Simulation summary

formula  symmetry  method  result
Cu$_3$NpBr$_8$  R-3m, #166  r²SCAN+rVV10  magnitude of the Cu spin magnetic moment with spin-orbit coupling 0.23 μ_B; magnitude of the Np spin magnetic moment with spin-orbit coupling 2.85 μ_B; total spin magnetization with SOC 1.89 μB per formula unit
La2FePtN  P4/mmm  r2SCAN meta-GGA  magnitude of the Fe spin magnetic moment with spin-orbit coupling 2.22 μ_B
RbTlCuBr6  P1  r²SCAN+U+rVV10  magnitude of the Cu spin magnetic moment with spin-orbit coupling 0.47 μ_B
Y$_3$RuPt$_2$In$_2$Sn  Amm2, #38  r2SCAN meta-GGA  magnitude of the Ru spin magnetic moment with spin-orbit coupling 0.44 μ_B
Tl$_2$PaI$_4$Br$_2$  C2/m, #12  r²SCAN+rVV10  magnitude of the Pa spin magnetic moment with spin-orbit coupling 0.89 μ_B; total spin magnetization with SOC 0.94 μB per formula unit
Cs$_2$U$_3$(HPO$_3$)$_4$(PO$_4$)$_2$  C2/m, #12  r²SCAN+U  magnitude of the U spin magnetic moment with spin-orbit coupling 1.60 μ_B; total spin magnetization with SOC 5.68 μB per formula unit
K$_2$CoNpO$_6$  I4/mmm, #139  r²SCAN+U  magnitude of the Co spin magnetic moment with spin-orbit coupling 2.17 μ_B; magnitude of the Np spin magnetic moment with spin-orbit coupling 0.82 μ_B
WMnFe4  F-43m  r2SCAN meta-GGA  magnitude of the W spin magnetic moment with spin-orbit coupling 0.84 μ_B; magnitude of the Mn spin magnetic moment with spin-orbit coupling 3.57 μ_B; magnitude of the Fe spin magnetic moment with spin-orbit coupling 2.50 μ_B; total spin magnetization with SOC 12.07 μB per formula unit
NaBaPuCl6  P-31c  r²SCAN+rVV10  magnitude of the Pu spin magnetic moment with spin-orbit coupling 4.55 μ_B; total spin magnetization with SOC 4.86 μB per formula unit
EuAuP  P6$_3$/mmc, #194  r2SCAN meta-GGA  magnitude of the Eu spin magnetic moment with spin-orbit coupling 6.80 μ_B; total spin magnetization with SOC 6.99 μB per formula unit
CsCmS$_2$  R-3m, #166  r²SCAN+rVV10  absolute local spin moment on curium including SOC 6.53 μ_B
Y2CoAuC  P4/mmm  r2SCAN meta-GGA  magnitude of the Co spin magnetic moment with spin-orbit coupling 1.13 μ_B
Ba2PbNpO6  C2/m  r²SCAN+U  magnitude of the Np spin magnetic moment with spin-orbit coupling 1.02 μ_B
RbBaNpO$_4$  I4mm, #107  r2SCAN meta-GGA  magnitude of the Np spin magnetic moment with spin-orbit coupling 1.63 μ_B; total spin magnetization with SOC 1.91 μB per formula unit
TiNi$_4$Pt  P6/mmm, #191  r2SCAN meta-GGA  magnitude of the Ni spin magnetic moment with spin-orbit coupling 0.47 μ_B
Rb$_3$U$_3$ZrS$_8$  R-3m, #166  r²SCAN+rVV10  magnitude of the U spin magnetic moment with spin-orbit coupling 2.26 μ_B; magnitude of the Zr spin magnetic moment with spin-orbit coupling 0.26 μ_B; total spin magnetization with SOC 8.64 μB per formula unit
Mg2FeIrP2  Ibam  r2SCAN meta-GGA  magnitude of the Fe spin magnetic moment with spin-orbit coupling 1.52 μ_B
Sr6PaO8  Fm-3m  r2SCAN meta-GGA  magnitude of the Pa spin magnetic moment with spin-orbit coupling 0.56 μ_B
Cs$_2$NpSnS$_4$  P2/m, #10  r²SCAN+rVV10  magnitude of the Np spin magnetic moment with spin-orbit coupling 2.83 μ_B
K$_3$Ce$_2$NpSe$_6$  C2/m, #12  r²SCAN+rVV10  magnitude of the Ce spin magnetic moment with spin-orbit coupling 1.02 μ_B; magnitude of the Np spin magnetic moment with spin-orbit coupling 3.57 μ_B; total spin magnetization with SOC 5.86 μB per formula unit
Li$_2$AgUBr$_8$  P-1, #2  r²SCAN+U  magnitude of the U spin magnetic moment with spin-orbit coupling 1.15 μ_B
NiIrO$_4$  Cmmm, #65  r²SCAN+U  magnitude of the Ni spin magnetic moment with spin-orbit coupling 1.59 μ_B; magnitude of the Ir spin magnetic moment with spin-orbit coupling 0.21 μ_B
Mn$_2$Bi$_3$  R-3c, #167  r2SCAN meta-GGA  magnitude of the Mn spin magnetic moment with spin-orbit coupling 3.93 μ_B; magnitude of the Bi spin magnetic moment with spin-orbit coupling 0.15 μ_B; total spin magnetization with SOC 7.15 μB per formula unit
ScCoSn4  I4/mcm  r2SCAN meta-GGA  magnitude of the Co spin magnetic moment with spin-orbit coupling 0.52 μ_B